Computed values

cubic diamond (C), Na_C center, neutral defect with 3 unpaired electrons; r2SCAN + T-matrix (remark: not checked against measurements; leaves out scattering by the defect's spin or reorientation; rough, as a distortion around the defect is nearly unstable); frequency of resonant phonon scattering 3.0 THz
hydrogenated amorphous silicon nitride (a-SiN:H, 20 at.% H, Si₄₄N₆₂H₂₆ supercell), reaction Si-H + HBr → Si-Br + H2 of one molecule with one Si-H bond, local geometry of one 1.48 Å bond selected for an energetically low transition state: target Si 1.48 Å from its H and 1.74, 1.75 and 1.78 Å from its three N, outgoing H linked to 1 Si; r2SCAN+rVV10 (remark: not checked against measurements; the glass is a bond-switching model); energy of the unreacted molecule adjacent to the bond vs. the isolated molecule and guest-free glass -0.72 eV